Within r2SCAN+rVV10 shifted to the HSE06 gap, K3InNp2S6 [C2/m] is found to have an α_direct at λ = 589 nm of 4.7 per μm. Within r2SCAN shifted to the HSE06 gap, Li8OsO6 [P-1] is found to have an α_direct at λ = 589 nm of 4.1 per μm. Within r2SCAN+rVV10 shifted to the HSE06 gap, RbVS2 [C2/c] is found to have an α_direct at λ = 589 nm of 19 per μm. Rb2SeS3 [C2/c] was studied in r2SCAN+rVV10 shifted to the HSE06 gap, where its α_direct at λ = 589 nm equals 29 per μm. PbOs2O2Cl6 [Immm] was studied in r2SCAN+rVV10 shifted to the HSE06 gap, where its α_direct at λ = 589 nm equals 90 per μm. Within r2SCAN+rVV10 shifted to the HSE06 gap, KPdH2Cl8 [P-1] is found to have an α_direct at λ = 589 nm of 9.2 per μm. Within r2SCAN shifted to the HSE06 gap, CaAg3F6 [Cmmm] is found to have an α_direct at λ = 589 nm of 29 per μm. Sr4RhBr5 [C2/m] was studied in r2SCAN+rVV10 shifted to the HSE06 gap, where its α_direct at λ = 589 nm equals 12 per μm. Within r2SCAN+rVV10 shifted to the HSE06 gap, Sc2OBr3 [C2/m] is found to have an α_direct at λ = 589 nm of 7.6 per μm. Within r2SCAN shifted to the HSE06 gap, SbP2O7 [P2_1] is found to have an α_direct at λ = 589 nm of 17 per μm. Within r2SCAN+rVV10 shifted to the HSE06 gap, LiSeBr4 [P-1] is found to have an α_direct at λ = 589 nm of 7.6 per μm. SrCuSbOSe2 [P2_1/m] was studied in r2SCAN shifted to the HSE06 gap, where its α_direct at λ = 589 nm equals 6.0 per μm. Within r2SCAN+U+rVV10 shifted to the HSE06 gap, Fe2SnBr8 [C2/m] is found to have an α_direct at λ = 589 nm of 11 per μm. Within r2SCAN+rVV10 shifted to the HSE06 gap, K2P [R-3m] is found to have an α_direct at λ = 589 nm of 13 per μm. NaMoO(PO4) [C2/c] was studied in r2SCAN+U shifted to the HSE06 gap, where its α_direct at λ = 589 nm equals 12 per μm. La2Fe2S5 [Cmc2_1] was studied in r2SCAN shifted to the HSE06 gap, where its α_direct at λ = 589 nm equals 32 per μm. Within r2SCAN shifted to the HSE06 gap, MgP3O9 [Cc] is found to have an α_direct at λ = 589 nm of 12 per μm. Within r2SCAN shifted to the HSE06 gap, Sr4F9 [I4/mmm] is found to have an α_direct at λ = 589 nm of 28 per μm. Sr2ZnRhO5 [Cmc2_1] was studied in r2SCAN shifted to the HSE06 gap, where its α_direct at λ = 589 nm equals 5.5 per μm. CuAuS [Cmcm] was studied in r2SCAN shifted to the HSE06 gap, where its α_direct at λ = 589 nm equals 8.8 per μm. CsKCuAs [P2_1/m] was studied in r2SCAN+rVV10 shifted to the HSE06 gap, where its α_direct at λ = 589 nm equals 4.4 per μm. Within r2SCAN shifted to the HSE06 gap, K2Cr2TiS6 [C2/m] is found to have an α_direct at λ = 589 nm of 12 per μm. BaSmFe2O5 [P4/mmm] was studied in r2SCAN+U shifted to the HSE06 gap (remark: 4f levels left out), where its α_direct at λ = 589 nm equals 28 per μm. Li4SnIrO6 [C2] was studied in r2SCAN shifted to the HSE06 gap, where its α_direct at λ = 589 nm equals 29 per μm.